{"formula": "O-vacancy defect near the interface of an amorphous La₂O₃ film on amorphous SiO₂", "case": "1.6 Å deep in a-SiO₂, measured from interface 1", "xc": "HISS", "remark": "one site in one model; the defect moves or rebonds away from this site; the same calculation in HSE06 missed its lab check", "(+2/0) charge transition level above the VBM of amorphous La₂O₃ [eV]": 3.03}
{"formula": "O-vacancy defect near the interface of an amorphous La₂O₃ film on amorphous HfO₂", "case": "d = 0.4 Å from interface 2 into a-HfO₂, first shell 3 Hf / 1 La", "xc": "HISS", "remark": "one site in one model; the glass itself may hold the carrier; not converged with the cell's size; the same calculation in HSE06 missed its lab check", "(-1/-2) charge transition level above the VBM of amorphous La₂O₃ [eV]": 4.93}